Crystal  Space group  System  Functional  Remark  Result
Ruddlesden-Popper Ba2SnO4  -  Si replacing Sn (Si(Sn)), 1 of 5 replaced  SevenNet-l3i5 (machine-learned potential)  -  ΔE_sub -1.8 eV
Ag3BrI2  Cm, monoclinic  -  r²SCAN  -  a-axis length 7.884 Å; unit-cell parameter b 13.77 Å; cell parameter along the c axis 4.596 Å
FeNi6  R-3, rhombohedral  -  r²SCAN+rVV10  -  formation energy from the elements 0.0 eV atom⁻¹
CuAl3  R-3m, rhombohedral  -  HSE06  -  calculated electronic band gap 0.0 eV
PtNi3 (11-20) surface  R-3m, rhombohedral  3.9 Å thin film  PBEsol  -  E_surf 2.4 J/m²
MnFe4CoNi2  P2/m, monoclinic  -  PBEsol  doubtful  average DOS within approximately ±0.4 eV of the Fermi level 1.135 states/eV per atom; spin polarisation in the vicinity of the Fermi level -2.69 %; largest local spin magnetic moment μ_spin 2.301 μ_B
ordered Cd0.4Hg0.4Zn0.2Se  Cm, monoclinic  -  MACE-MPA-0 (machine-learned potential)  -  isotropic shear modulus μ (Hill approximation) 14.34 GPa; polycrystalline Young's modulus (Hill) 38.60 GPa; max. Γ phonon freq. (computed cell) 188.2 cm^-1; Poisson's ratio νH in the Hill approximation 0.346; polycrystalline P-wave velocity 3.135 km s⁻¹; polycrystalline shear wave velocity 1.521 km s⁻¹
BeZn2Te3 (11-20) surface  P3m1, trigonal  8.4 Å thin film  SCAN  doubtful: it includes the strain energy of another functional's geometry  E_surf 0.3 J/m²
Ca2SnS3O  Pmc2_1, orthorhombic  -  LDA  -  CBM effective mass 0.28 m_0
Hf3Si (111) surface  Pm-3m, cubic  7.3 Å thin film  HSE06  -  vacuum work function 4.0 eV
Ca5Sn2Sb  Fmmm, orthorhombic  Zn replacing Sn (Zn(Sn)), 1 of 8 replaced  LDA  -  average DOS within approximately ±0.4 eV of the Fermi level 0.441 states/eV per atom
NiTeS2  R-3m  (11-20) surface, 3.4 Å film  r²SCAN-L  doubtful: it includes the strain energy of another functional's geometry  E_surf 0.3 J/m²